Computed values

| Formula | Case | Method | Remark | Log10 of an upper bound on the high-pressure rate constant in s⁻¹ (200 °C) | Log10 of an upper bound on the high-pressure rate constant in s⁻¹ (300 °C) | Log10 of an upper bound on the high-pressure rate constant in s⁻¹ (400 °C) |
|---|---|---|---|---|---|---|
| gas-phase reaction Sc(acac)3 → Sc(acac)2 + acac | acac: acetylacetonato | a collision-limit estimate on PBE0-D3(BJ) | not checked against measurements; the functionals disagree widely | -27.6 | -19.1 | -13.2 |
| gas-phase reaction SiF3(OEt) → SiF2(OEt) + F | - | a collision-limit estimate on CCSD(T)//PBE0-D3(BJ) | not checked against measurements | -57.9 | -44.7 | -35.4 |
| gas-phase reaction MoCl4(OH) → MoCl3(OH) + Cl | - | a collision-limit estimate on r2SCAN-D4//PBE0-D3(BJ) | not checked against measurements | -9.5 | -4.9 | -1.6 |
| the gas-phase reaction W(C2Me2)(CO)5 → W(CO)5 + butyne | C2Me2: 2-butyne, butyne: 2-butyne | a collision-limit estimate on PBE0-D3(BJ) | not checked against measurements | 3.7 | 6.2 | 7.9 |
| the gas-phase reaction Zr(MeCp)(OiPr)3 → Zr(MeCp)(OiPr)2 + OiPr | - | a collision-limit estimate on ωB97M(2)//PBE0-D3(BJ) | not checked against measurements | -30.7 | -21.9 | -15.7 |
| gas-phase reaction P(OtBu)3 → P(OtBu)2 + OtBu | - | a collision-limit estimate on r2SCAN-D4//PBE0-D3(BJ) | not checked against measurements | -17.8 | -11.0 | -6.2 |
| the gas-phase reaction BMe3 → BMe2 + Me | - | a collision-limit estimate on PBE0-D3(BJ) | not checked against measurements | -27.6 | -19.5 | -13.7 |
| the gas-phase reaction NbCl5(thf) → NbCl5 + THF | thf: tetrahydrofuran | a collision-limit estimate on ωB97M-V//PBE0-D3(BJ) | not checked against measurements | 8.3 | 10.1 | 11.3 |
| gas-phase reaction Ir(dmap)3 → Ir(dmap)2 + dmap | dmap: 1-dimethylamino-2-propoxo | a collision-limit estimate on r2SCAN-D4//PBE0-D3(BJ) | not checked against measurements; the functionals disagree widely | 2.7 | 6.2 | 8.7 |
| the gas-phase reaction SnMe3(OH) → SnMe3 + OH | - | a collision-limit estimate on r2SCAN-D4//PBE0-D3(BJ) | not checked against measurements | -25.2 | -17.8 | -12.6 |
| gas-phase reaction Ta(CF3)Cl4 → TaCl4 + CF3 | - | a collision-limit estimate on CCSD(T)//PBE0-D3(BJ) | not checked against measurements | -3.3 | 0.6 | 3.3 |
| gas-phase reaction CrO2Br2 → CrO2Br + Br | - | a collision-limit estimate on r2SCAN-D4//PBE0-D3(BJ) | not checked against measurements | -13.0 | -7.8 | -4.1 |